Simulation summary

r2SCAN meta-GGA run on InGaZnO4 (amorphous, low density, 5.53 g/cm³), O atom (bonded to 1 In and 2 Ga; 2.29 Å from the defect) at an O vacancy holding two H (charge +2; as one H on metal and a hydroxyl; the missing O was bonded to 1 In, 1 Ga and 1 Zn; nearest metals Zn at 1.9 Å, In at 2.1 Å, Ga at 2.7 Å, Zn at 3.4 Å and Zn at 3.4 Å) (remark: such values missed their lab check; a learned potential made the glass) finished: C_Q (e²qQ/h) of ¹⁷O = 5.18 MHz, quadrupolar asymmetry parameter ηQ = 0.34